## In2AlSb3 in I-4m2
r²SCAN+rVV10 results
formation energy from the elements: -0.20 eV per atom

## YPtSi in Pnma
r²SCAN results
formation energy from the elements: -1.28 eV per atom

## RbCdBr3 in Pnma
HSE results
calculated direct gap E$_g$^dir: 4.20 eV

## Sc2SiTe in R-3m
r²SCAN+rVV10, harmonic results
frequency of the lowest-lying optic mode at the Brillouin-zone centre (r²SCAN, imaginary taken as negative): 139 cm⁻¹
r2SCAN frequency of the highest-lying Γ phonon before the LO-TO correction: 319 cm⁻¹
lowest cell-doubling phonon frequency (r2SCAN, negative if imaginary): 78 cm⁻¹
most negative vibrational frequency with the r2SCAN meta-GGA (0 if all frequencies are real): 0 cm⁻¹
maximum phonon energy ħω_max (r²SCAN): 348 cm⁻¹
r²SCAN mean phonon frequency: 191 cm⁻¹

## Pt$_2$Bi$_3$Sb in P2$_1$
r²SCAN+rVV10 results
cell volume per atom: 24.7 Å^3/atom

## Sr2Al2O5 in Ima2
r²SCAN+rVV10 results
compression modulus: 143 GPa

## BaIr$_2$In$_9$ in P6/mmm
r²SCAN+rVV10 results
particle elongation (Gibbs–Wulff construction): 1
equilibrium crystal shape (ECS) flatness: 1.06
area fraction of the dominant facet family in the Wulff shape: 41 %
area-weighted mean surface energy from the Wulff construction: 0.95 J m-2
formation energy of a 5 nm nanoparticle: -0.208 eV per atom
Wulff shape sphericity Ψ: 0.97

## Ag$_2$In$_2$Te$_3$S in C2
r²SCAN+rVV10 results
net magnetic moment μ: 0.00 μ_B/atom

## SbAsSe$_3$ in P2$_1$/c
r²SCAN+rVV10 results
cell volume per atom: 27.6 Å^3/atom

## SrAg$_2$In$_3$ (10-10) in P6/mmm, slab: large
r²SCAN results
r2SCAN-calculated adsorption energy E$_{ads}$ for OH: -1.55 eV

## CrVSe3 in R-3
r²SCAN+rVV10 results
max. atomic moment: 2.95 Bohr magnetons
μ_0M_s: 0.24 T
spin polarization ratio at the Fermi energy (absolute value): 100 %
energy by which FM order is favored over the best competing order: -11 meV per magnetic atom

## Al3O7SmSr in Cmm2
r²SCAN results
formation energy from the elements: -3.43 eV per atom

## Ba$_8$Nb$_7$O$_{24}$ in P3m1, neutral $\mathrm{V_{O}}$ center, O-rich regime
r²SCAN results
energy of formation: 4.86 eV

## ScInTe$_3$ in R3m
r²SCAN+rVV10 results
cell volume per atom: 33.0 Å^3/atom

## xenotime yttrium(III) phosphate (100) in I4$_1$/amd
band alignment (HSE06, as a correction to r²SCAN) results
conduction-band discontinuity ΔE$_C$ with respect to GaAs (HSE06 hybrid functional): 2.98 eV
valence-band discontinuity ΔE$_v$ seen by holes from GaAs (HSE06 hybrid functional): 3.51 eV
HSE06 limiting barrier height from GaAs at the most stable surface: 2.98 eV

## MgSi in P2$_1$/m
r²SCAN results
lowest energy change on exchanging the positions of two dissimilar atoms: 2.12 eV